DFT results

- ordered Hf₀.₇₅Zr₀.₂₅PdGe [Pm], +0.5% biaxial strain in the (001) plane: PET-OMat-S (machine-learned potential) energy relative to the unstrained cell 0.683 meV/atom, mean in-plane stress, positive in tension 1.266 GPa
- Ta₂NbMo₃ [R3̄m], on the lattice of Hf2NbMo3: PET-MAD-S 1.6 (machine-learned potential) shear modulus (Hill average) 61.15 GPa, Young's modulus (Hill average) 166.0 GPa, elastic constant C11 289.0 GPa, elastic constant C12 157.6 GPa, elastic constant C13 150.7 GPa, elastic constant C33 255.4 GPa
- ordered In₀.₃₇₅Ga₀.₅Al₀.₁₂₅As [Pm], +1% biaxial strain in the (010) plane: evGW0@r2SCAN theoretical smallest direct gap 0.643 eV
- RuRh₈ [I4/mmm]: DFT-r2SCAN formation energy 0.00 eV/atom